DFT results

normal spinel magnesium gallate | HSE | assured electron density-of-states effective mass (HSE06) 0.31 m_0 | smallest vertical energy difference, up to 5 eV, between the electron band and the next band near the conduction band edge in HSE06 2.88 eV
tetragonal BaSrF (space group No. 129) | r²SCAN | energy width ΔE of the transparent range above the lowest plasmon resonance 0.11 eV | hyperbolic bandwidth 0.00 eV | chroma 14 | L* colour parameter 68 | colour coordinate a* 12 | b* color value (+ yellow, − blue) -6
monoclinic ZnAs₆ (space group No. 8) | HSE | theoretical bandgap energy 0.38 eV
ReRuAl (space group P4mm) | r²SCAN | net magnetization 0.00 μB/atom